{"formula": "Co3PdGeSi3", "sg": "R3", "xc": "r2SCAN", "energy of formation [eV/atom]": -0.28}
{"formula": "IrPdSi2", "sg": "Pmn21", "xc": "r2SCAN", "remark": "doubtful: it includes the strain energy of another functional's geometry", "energy of formation [eV/atom]": -0.66}
{"formula": "InGaP2", "sg": "Amm2", "xc": "LDA", "remark": "doubtful: it includes the strain energy of another functional's geometry", "energy of formation [eV/atom]": -0.28}
{"formula": "Na3SbO4", "sg": "P2/c, no. 13", "experiment": "Na3SbO4 (phase not stated): formation enthalpy = -346.4 kcal/mol", "xc": "MACE-MPA-0+D3(BJ) (machine-learned potential)", "energy of formation [eV/atom]": -1.91}
{"formula": "MgCdS2", "sg": "R3m", "xc": "PBEsol", "energy of formation [eV/atom]": -1.01}
{"formula": "Mg3MnNi2", "sg": "Fd-3m", "xc": "PBEsol", "energy of formation [eV/atom]": -0.13}
{"formula": "MoHfAs4", "sg": "Cm, no. 8", "xc": "PBEsol", "energy of formation [eV/atom]": -0.52}
{"formula": "NbTa2C3", "sg": "P-3m1, no. 164", "xc": "LDA", "remark": "doubtful: it includes the strain energy of another functional's geometry", "energy of formation [eV/atom]": -0.66}
{"formula": "ordered Hf0.5Zr0.5O2", "sg": "Pmmn, no. 59", "xc": "PBE", "remark": "doubtful: it includes the strain energy of another functional's geometry", "energy of formation [eV/atom]": -3.47}
{"formula": "AgNaClBr", "sg": "R3m, no. 160", "xc": "LDA", "remark": "doubtful: it includes the strain energy of another functional's geometry", "energy of formation [eV/atom]": -1.24}
{"formula": "Au3AgCu2Sn2", "sg": "Pm", "xc": "PET-OMAD-S (machine-learned potential)", "energy of formation [eV/atom]": -0.05}
{"formula": "IrCo3", "sg": "Imm2, no. 44", "xc": "PBE", "energy of formation [eV/atom]": 0.01}